Simulation summary

ZrCl$_4$ [P2/c], at 3 gigapascals by PBE+D2 → calculated minimum direct energy gap 3.215 eV